1. In2Al2NSb3 (space group R3m, rhombohedral): DFT-r2SCAN formation energy 0.01 eV atom⁻¹